HSE06-D3(BJ)//r2SCAN+rVV10 with a ωB97M-V cluster correction gives the etch step (*N)2(*NH)Si(OH) + HCl(g) → (*N)(*NH)SiCl(OH) + *NH (HCl breaking the Si-N back bond (to *N)) on OH/NH-terminated β-Si3N4(0001) (6.0 OH/nm², 6.0 NH/nm²) (1.50 nm² cell) (remark: r2SCAN+rVV10 missed its lab check on barriers; the surface is metastable, as it has a lower form) an activation energy Ea with respect to the adsorbed reactant state of 3.11 eV, a transition-state energy relative to the separated reactants of 2.77 eV and a reverse activation energy from an intermediate of 2.54 eV. rev-vdW-DF2//r2SCAN+rVV10 gives the reaction H* + H* → H2(g) (recombinative desorption) at neighbouring atoms of two dimers in one row (Ge-H and Ge-H) on otherwise clean Si(001)-2×1, with its top two layers of Ge (2.36 nm² cell) (remark: r2SCAN+rVV10 missed its lab check on barriers; the reference surface relaxed to a lower form) an E_act of 1.18 eV and a reverse reaction barrier relative to the adsorbed product state of 0.67 eV. rev-vdW-DF2//r2SCAN+rVV10 predicts that the reaction Ge2H6(g) → GeH3* + GeH3* (dissociative adsorption; the two halves go to facing atoms of two dimer rows) at whichever two nearby dimer atoms give the lowest path (bare Si and bare Si) on biaxially strained (−1.5%) clean Si(001)-(2×1) (2.29 nm² cell) (remark: r2SCAN+rVV10 missed its lab check on barriers; a state with two lone dangling bonds may have a lower, spin-polarized form) has an energy barrier measured from the adsorbed state of 0.60 eV, a transition-state energy relative to the separated reactants of -0.04 eV and a reverse barrier of 1.68 eV. rev-vdW-DF2//r2SCAN+rVV10 predicts that the etch step (*O)2Si(CH3)2 + HF(g) + NH3(g) → (*O)2SiF(CH3) + CH4(g) + NH3(g) (HF replacing CH3, with NH3 as the proton's relay) on amorphous SiO2 with 4.1 Si-CH3 per nm² (at the Si that starts bonded to O at 1.64, O at 1.65, C at 1.84 and C at 1.85 Å, whose 1.84 Å bond breaks, 1.45 nm² cell) (remark: r2SCAN+rVV10 missed its lab check on barriers; a higher saddle may lie on the way; may include the release of crowding strain; one patch of a glass that a learned potential made; one site of one small amorphous model) has an activation energy Ea with respect to the adsorbed reactant state of 1.38 eV, a transition-state energy relative to the separated reactants of 0.30 eV and an activation energy of the reverse reaction starting from the adsorbed products of 2.60 eV.